Crystal	Case	Functional	Remark	Shortest bond from adsorbate Ru to surface O [Å]	Shortest hydrogen bond (O-H···O, from the surface's H to the acceptor) [Å]	Largest change in Ru-O bond length on adsorption [Å]
RuO4 adsorbed on OH-terminated amorphous Al2O3 (7.2 OH nm⁻²)	molecular adsorption, coverage 0.90 nm⁻²	r²SCAN+rVV10	one small patch, and a learned potential made the glass; the surface is metastable, as it has a lower form	2.60	2.26	0.017